monoclinic Li<sub>3</sub>AgIn<sub>2</sub>Cl<sub>6</sub> (C2, no. 5); r2SCAN meta-GGA; mean distance from Li to its 5 nearest neighbours 2.509 Å; mean distance from Ag to its 5 nearest neighbours 2.668 Å